Simulation summary

## carbon (C) (Fd-3m, no. 227), Na_i, charge -1
DFT (r2SCAN) results
on-site force constant of Na (softest direction): 34.1 eV/Å²
on-site force constant of Na (intermediate direction): 40.0 eV/Å²
on-site force constant of Na (stiffest direction): 76.4 eV/Å²